Simulation summary

1. ordered Ga<sub>2</sub>SeS<sub>0.5</sub>Te<sub>1.5</sub> (Cm): SevenNet-0 (machine-learned potential) (remark: doubtful: it includes the strain energy of another functional's geometry) ΔH<sub>mix</sub> relative to Ga<sub>4</sub>Se<sub>3</sub>Te<sub>3</sub> (Cm) and Ga<sub>4</sub>S<sub>3</sub>Te<sub>3</sub> (Cm) -16.61 meV/atom